{"formula": "amorphous Ga-Zn oxide (Ga:Zn = 1:1)", "case": "O atom (neighbours Ga at 1.84 Å (which has 3 O), Zn at 1.90 Å (4 O), Zn at 1.94 Å (4 O); 5.69 Å from the defect) at an O vacancy holding one H (charge 0; as H on metal; the missing O was bonded to 1 Ga and 3 Zn; nearest metals Zn at 1.7 Å, Zn at 2.0 Å, Ga at 2.2 Å, Zn at 2.3 Å and Ga at 3.3 Å)", "xc": "LAK on r2SCAN geometries", "remark": "not checked against measurements; a learned potential made the glass; this form is never the stable one in HSE06", "A_iso(¹⁷O) [MHz]": -51.9, "smallest-magnitude principal component of the oxygen-17 hyperfine interaction [MHz]": -40.9, "intermediate-magnitude principal component of the oxygen-17 hyperfine interaction [MHz]": -41.2, "principal ¹⁷O hyperfine coupling constant of largest magnitude [MHz]": -73.7}
{"formula": "P21/c Hf₀.₅Zr₀.₅O₂ co-doped with 6.25% La and 6.25% Sc on the cation sublattice, charge-compensated by vacancies on 3.12% of O sites", "case": "fully relaxed, single Hf₁₄Zr₁₄La₂Sc₂O₆₂ SQS", "xc": "DFT-r2SCAN", "remark": "not checked against measurements; the polar phase is strongly distorted", "energy relative to the polar o-phase (Pca2_1) [meV per formula unit]": -30.2}
{"formula": "CoCp2 adsorbed on Ge(100)-(2×1), with one H on each dimer atom", "case": "coverage 0.78 × 10¹⁴ cm⁻², molecular state", "xc": "r2SCAN+rVV10", "remark": "the gap nearly closes, so it's sensitive to the cell and method", "net charge of the adsorbed species by Bader partitioning [e]": 0.10, "vacuum level shift upon adsorption [eV]": -0.55, "absolute value of the Hirshfeld magnetic moment on the adsorbate [Bohr magnetons]": 0.85}
{"formula": "gaseous RhCp(thf)⁺", "case": "doublet, cation of: (cyclopentadienyl)(tetrahydrofuran)rhodium", "xc": "ωB97X-D3(BJ)", "shortest distance from the central rhodium atom to a ligand carbon atom [Å]": 2.128, "longest Rh(center)–C(ligand) distance [Å]": 2.238, "Rh–O separation [Å]": 2.084, "Cp(centroid)–Rh–O angle [degrees]": 141}